DFT results

[rev-vdW-DF2//r²SCAN+rVV10] bare W(110), reaction AlMe2* → AlMe* + Me* (further dissociation; following AlMe3 → AlMe2* + Me*; the grafted Al is bonded to four W of the surface), 1.13 nm² cell (remark: not checked against measurements): E_a from the start of the path = 0.01 eV, reverse barrier = 0.32 eV
[HSE06 on r²SCAN geometries] amorphous Ga-Zn mixed oxide with a molar Ga-to-Zn ratio of 1:2, O atom (bonded to 1 Ga and 3 Zn; to 4 Zn without the defect; 2.38 Å from the defect) at an O vacancy (charge 0; the missing O was bonded to 2 Ga and 1 Zn; nearest metals Ga at 1.6 Å, Ga at 1.6 Å, Zn at 2.9 Å, Zn at 3.4 Å and Zn at 3.4 Å) (remark: such values missed their lab check; a learned potential made the glass; includes a lasting rearrangement of the glass; the sign means little, as η is near 1): ¹⁷O quadrupole coupling constant (C_Q) = 2.23 MHz
[r²SCAN+rVV10] single Zn adatom on a free-standing pristine 1T-TiS₂ monolayer (remark: not checked against measurements): out-of-plane migration barrier through the layer from the landing site = 2.27 eV
[detailed balance with unit sticking on optB88-vdW//rev-vdW-DF2] CH₃CHCH₂(ads) on Mo(321) (remark: the same calculation in rev-vdW-DF2 missed its lab check on binding energies): log10 k_des(200 °C) in s⁻¹ = -0.3, log10 k_des(300 °C) in s⁻¹ = 2.8, log10 k_des(400 °C) in s⁻¹ = 4.9
[r²SCAN + defect scattering theory] Al6Re [Cmcm], Al vacancy, the 8e Al site (remark: not checked against measurements; only the initial slope, as a whole at.% may add far less; may not be converged with the cell's size): orientationally averaged specific residual resistivity (dilute limit) = 48.4 μΩ cm per at.%, Δρ_0,a/c in the dilute limit = 74.4 μΩ cm per at.%, residual resistivity increase per at.% of defects along [010], dilute limit = 40.5 μΩ cm per at.%, out-of-plane (c-axis) residual resistivity per at.%, dilute limit = 30.3 μΩ cm per at.%
[HISS] 4H-silicon carbide, Rh at an interstitial site, N↑ − N↓ equivalent to 2 μB at q = +1 and 1 μB at q = 0, higher-lying local minimum at q = +1 (remark: such barriers missed their lab check, and real ones can be far lower): Marcus barrier for valence-band hole capture by the 0 charge state = 0.11 eV
[LAK on r²SCAN geometries] amorphous In-Ga-Zn-O (In:Ga:Zn = 2:1:1), In atom (bonded to 5 O; 3.79 Å from the defect) at interstitial H (charge -1; as a hydroxyl; nearest metals Ga at 2.4 Å, Zn at 2.6 Å, Ga at 2.6 Å, Ga at 2.6 Å and In at 2.9 Å) (remark: such values missed their lab check, which had only other elements; a learned potential made the glass; the structure isn't a minimum in HSE06; metals trap two of the electrons, and in HSE06 such forms are almost never as stable as charge +1; includes a lasting rearrangement of the glass): ¹¹⁵In C_Q = 75 MHz
[DD-PBE0 on HSE06 geometries] low quartz (silica), C-Ge pair (C_{O}–Ge_{Si}), charge 0, spin 1, about C1 symmetry, nucleus: Ge with 3 O at 1.73 to 1.74 Å and 1 C at 1.85 Å, part of the defect, 1.85 Å from the atom with the most spin (remark: the isotropic part lacks core polarization): isotropic ⁷³Ge hyperfine constant = 16.7 MHz, ⁷³Ge axial hyperfine parameter b (defined by A∥ = a + 2b) = 1.03 MHz
[r²SCAN ΔSCF on r²SCAN+rVV10 geometries] Si(100)-(2×1), with one OH and one H on each dimer, and every OH on the same side of the row, Cl atom (in Cl2Hf; bonded to Hf; one of 2 alike) of the adsorbed product of the step O-H* + O-HfCl3* → (O)2HfCl2* + HCl (earlier: HfCl4 binds at O-H and loses Cl as HCl), coverage 0.85 per nm² (remark: not checked against measurements; the product may have lower forms): Cl 2p3/2 CLS vs. Hf-bonded Cl in gas-phase HfCl₄ = -2.11 eV, Cl 2p3/2 initial-state shift vs. Hf-bound Cl in HfCl₄(g) = -0.99 eV, final-state contribution to the Cl 2p3/2 core-level shift relative to Cl bonded to Hf in gas-phase HfCl₄ = -1.12 eV
[r²SCAN+rVV10] regular Si-O bond near the interface of HfO2/SiO2 on Si(001), 1.7 Å into the amorphous SiO2 from interface 1, the upper (001) face of Si against SiO2, total charge 0, reaction: among the atoms of Si-O + H2, a step that breaks Hf-H and H-H and forms O-H and Si-H (remark: one path at one site in one model; not checked against measurements): energy of the initial state with respect to the neutral site plus free H₂ = -0.35 eV, energy change from the isolated neutral site and gaseous H₂ to the final state = 1.66 eV
[PBEsol] monoclinic gallium oxide, P at an interstitial site, ground-state configuration along the migration path (remark: not checked against measurements): lowest principal value of the force dipole tensor at defect charge q = +3, Fermi level at the top of the valence band (positive when it dilates the crystal) = 17.4 eV, median eigenvalue of P_ij for q = +3 and E_F = E_v (positive = lattice expansion) = 20.0 eV, largest principal value of the elastic dipole tensor in charge state +3 with the Fermi level at the VBM (positive for lattice expansion) = 34.5 eV
[HSE06 (partly with r²SCAN force constants) + T-matrix and Boltzmann transport] ZnInGaO4 [R3m], Au on Zn's site, ordered model, charge +1, no free-carrier scattering, averaged over directions (remark: the same calculation in r2SCAN missed its lab check on dopants that give free carriers; the defect's scattering is probably a little low; the real, disordered material conducts heat much less well): lattice thermal conductivity κ_L (300 K, 1e17 defects/cm³) = 25.4 W/m·K, κ_ph (T = 300 K, n_def = 1 × 10¹⁸ cm⁻³) = 25.1 W/m·K, lattice thermal conductivity at 300 K for a defect concentration of 1 × 10¹⁹ cm⁻³ = 23.3 W/m·K, lattice contribution to the thermal conductivity at 300 K with 1 × 10²⁰ defects per cm³ = 17.0 W/m·K, 300 K lattice thermal conductivity at a defect density of 1E21 cm-3 = 8.55 W/m·K
[LDA on r²SCAN+rVV10 geometries] free-standing (101) slab of polar orthorhombic (Pca21) ZrO₂ with 8 cation layers, polar c axis, coverage of 5 H₂O per 37 Å² on each face (remark: not checked against measurements): bulk energy difference ΔE, parent phase minus monoclinic (P21/c) phase = 40.1 meV per cation
[rev-vdW-DF2] the reaction Ti(NH3)CpCl2* → Ti(HCl)(NH2)CpCl* on N/Ti-terminated TiN(100) (remark: this method puts whole depositions too far uphill; close to its periodic image, so may depend on the cell's size): reaction energy with each species adsorbed separately = 1.40 eV
[B2GP-PLYP-D3(BJ)//ωB97X-D3(BJ)] gas-phase bond fission of WClBr₄ yielding WBr₄ + Cl (remark: not checked against measurements): energy required to break the bond at T = 0 K = 2.82 eV
[r2SCAN] TiSi₂ (titanium disilicide) [Fddd], nitrogen trapped by the silicon vacancy (remark: not checked against measurements): log₁₀ c_v for 50% N trapping at 100 °C (c_v in vacancies per host atom) = -16.2, log₁₀ c_v for 50% N trapping at 400 °C (c_v in vacancies per host atom) = -9.3, log₁₀ c_v for 50% N trapping at 800 °C (c_v in vacancies per host atom) = -6.1
[r²SCAN+rVV10] bare Cu(111) surface, reaction [C2H3O2]* + Hf(MeCp)2Me(OMe) → Me* + [C2H3O2]Hf(MeCp)2(OMe)* (Hf(MeCp)2Me(OMe) = methoxo(methyl)bis(methylcyclopentadienyl)hafnium) at a full inhibitor layer of acetic acid (bound by AcOH → C2H3O2* + ½ H2; 6.7 per nm²), 1.48 nm² surface unit cell (remark: an unconfirmed saddle): TS bond length of the reacting Hf–O pair = 2.21 Å, TS bond length of the reacting Hf–C pair = 2.53 Å, TS bond length of the reacting C–Cu pair = 2.26 Å
[r²SCAN ΔSCF on HSE06 geometries] nitrided SiO2 on Si0.75Ge0.25(110) strained to Si, O atom (bonded to 2 Si at 1.62 Å with an angle of 153°; 5.3 Å into the amorphous SiO2 from the interface) in a stack (remark: atoms' shifts narrowly missed their lab check; one small model of the interface): O 1s BE shift (reference: mean peak position inside the amorphous SiO₂ film) = 0.02 eV
[HSE06] a regular Hf-O bond near the interface of amorphous HfO2 on amorphous In2O3, 2.0 Å into the amorphous HfO2 from interface 1, total charge 0, reaction: among the atoms of Hf-O + HF, a step that breaks O-H and forms O-H (remark: one path at one site in one model; an end point may not be fully relaxed; not checked against measurements): energy of the initial state with respect to the neutral site plus free HF = -0.73 eV, energy change from the isolated neutral site and gaseous HF to the final state = -0.24 eV
[HSE06 band edges on the r²SCAN+rVV10 line-up] wurtzite-structured Ga₀.₆₇Sc₀.₃₃N(0001) thin film with titanium (0001) top and bottom electrodes shorted together, 8 cation layers thick, ordered alloy with zigzag minority-cation chains, hcp Ti strained to match the film, single domain (remark: this method missed its lab check; an electrode reconstructed; an interface reacted): electron Schottky barrier height with polarization pointing away from the interface = 1.33 eV, electron Schottky barrier height with polarization pointing toward the interface = 1.94 eV, E_F − E_V at the interface that the polarisation points away from = 2.99 eV, p-type Schottky barrier with polarisation pointing towards the interface = 2.38 eV
[rev-vdW-DF2 with spin-orbit coupling] multilayer WSe₂ (layers: 7, stacking: AbA BcB CaC AbA BcB CaC AbA), site letters run upward through the stack, cations lowercase and anions uppercase (remark: not checked against measurements): layer-projected weight of the conduction band minimum (CBM) on layer 4 from the bottom = 9 %, layer-projected weight of the conduction band minimum (CBM) on layer 5 from the bottom = 2 %, layer-projected weight of the conduction band minimum (CBM) on layer 6 from the bottom = 0.00 %, layer-projected weight of the conduction band minimum (CBM) on layer 7 from the bottom = 0.00 %
[r²SCAN ΔSCF on r²SCAN+rVV10 geometries] hydroxylated wz-ZnO(0001) (5.6 μ-OH nm⁻²), C atom (in C2H5O3Zn; bonded to 2 H, O and C) of the adsorbed product of the step O-ZnEt* + O3 → O-Zn(OOOEt)* (earlier: ZnEt2 binds at O-H and loses Et as C2H6), surface coverage 0.92 nm⁻² (remark: its lab check passed, but had no case like this; the slab has an unscreened polarization field; the slab's own field lowers the top's lines by roughly 0.2 eV against the substrate's; the product may have lower forms): C 1s BE (vs. E_vac of the adsorbate-free surface, one-point calibration to experiment) = 289.75 eV
[LAK + Boltzmann transport with a constant relaxation time] LaPt₅ [P6/mmm], DFT-r2SCAN optimised crystal structure (remark: the same calculation in r2SCAN missed its lab check on Hall coefficients for a constant mean free path; so anisotropic that a polycrystal's value can lie far from the mean): ordinary Hall coefficient R_0 at 295 K in a weak field parallel to a (negative for electron-like carriers) = 0.334 ×10⁻¹⁰ m³/C, ordinary Hall coefficient R_0 in the low-field limit (T = 295 K, H ∥ c, negative for electrons) = 3.32 ×10⁻¹⁰ m³/C, low-field ordinary Hall constant at 295 K, averaged over field directions (positive if hole-like) = 1.33 ×10⁻¹⁰ m³/C
[a mean-field microkinetic model on rev-vdW-DF2 (worse than guessing on published processes)] thermal ALD of CoAl on Al/Co-terminated CoAl(110) from Co(EtCp)2, then AlCl3, then H2, doses: 10 Pa for 2 s then 100 Pa for 10 s then 100 Pa for 10 s, with 5 s purges (remark: this model missed its lab check; the model has no sink for the precursor's carbon, so any that stays limits growth; self-limited growth, off the film's composition, with solid C favoured; not yet steady): net number of Al atoms deposited per unit area per cycle at 400 °C = 0.26 atoms/nm², net number of Co atoms deposited per unit area per cycle at 400 °C = 0.65 atoms/nm²
[RPBE//r²SCAN+rVV10] Ru(0001) carrying one adatom, reaction Ru* + 4 CO(g) → Ru(CO)4(g) at the added Ru atom (originally bonded to 3 Ru), surface unit cell of 1.57 nm² (remark: not checked against measurements; its electronic state is in doubt): total reaction energy per atom removed = -3.62 eV
[ωB97M-V//ωB97X-D3(BJ)] gaseous GeF3(NMe3), name: trifluoro(trimethylamine)germanium (remark: not checked against measurements): adiabatic EA (anion relaxes to weakly associated fragments) = 3.13 eV
[LDA] orthorhombic (oIII, Pca2_1) Hf₀.₂₅Zr₀.₇₅O₂ with 6.25% of its oxygen sites left vacant without charge compensation, zero external stress, one special quasi-random Zr₂₄Hf₈O₆₀ cell, domain-wall-free switching with interchange of the spacer and polar layers (remark: not checked against measurements; an electronic state is unsure): energy difference between the reversed and initial states at fixed dopant positions = 14.6 meV per formula unit
[HSE06 on r²SCAN+rVV10 geometries] polar orthorhombic (Pca21) HfO2 with Gd on 6.25% of the cation sites and compensating vacancies on 1.56% of the O sites, stress-free, one quasi-random Hf30Gd2O63 cell, uniform polarization reversal with the polar and spacer layers swapping roles (remark: another path to the same state is lower; 4f levels left out): computed band gap (at the transition state) = 5.1 eV
[PBE0-D3(BJ)//ωB97X-D3(BJ)] gas-phase ligand exchange SiH(N(CH3)2)3 + AlH3 → SiH2(N(CH3)2)2 + AlH2(N(CH3)2) (remark: not checked against measurements): ΔH of reaction at 298 K = -28.3 kJ mol⁻¹
[r2SCAN] Rh [Fm-3m], Ir on Rh's site at the coherent twin boundary on (111) (remark: this method missed its lab check): Δγ per 1% of sites (dilute random solution estimate) = -0.1 mJ/m²
[r²SCAN+rVV10 + harmonic transition-state theory on rescaled r²SCAN geometries and vibrations] Pd₂Si (palladium silicide) [P6̄2m], O interstitial migration, ∥ [001], fastest axis (remark: not checked against measurements; one saddle of the network is mostly a move of host atoms, with an assumed prefactor; reaching this path from the most stable site may cost more): log10 of the diffusion coefficient in m²/s at 100 °C = -21.0, log10 of the diffusion coefficient in m²/s at 400 °C = -14.7, log10 of the diffusion coefficient in m²/s at 800 °C = -11.8, activation energy for diffusion from the Arrhenius slope at 400 °C = 1.05 eV, log₁₀ of the diffusivity prefactor in m²/s at 400 °C = -6.9
[ωB97M-V//ωB97X-D3(BJ)] the gas-phase ion-pair formation e⁻ + CoHCl → CoH⁺ + Cl⁻ + e⁻ (remark: not checked against measurements): thermodynamic energy threshold E_thr at 0 K = 8.41 eV